Calculated properties

Cs$_2$PbGeI$_2$Br$_4$ in I4/mmm / PET-OMat-S (machine-learned potential) (remark: doubtful: the cell and its end members may not have kept one structure) / energy of mixing from Cs2PbGeI6 and Cs2PbGeBr6 in the Fm-3m structure: 5.700 meV/atom